We ran HSE06 without dispersion (on r²SCAN+rVV10's structures) on stibnite diantimony trisulfide (scheme: MBD-FI, parts: chains) and found that its interchain binding energy (HSE06, no dispersion correction) is 121 meV/Å.
When orthorhombic silicon(IV) selenide (scheme: MBD, parts: chains) is calculated with the tool for HSE06 with many-body dispersion, the interchain binding energy (HSE06, no dispersion correction) is -18 meV/Å.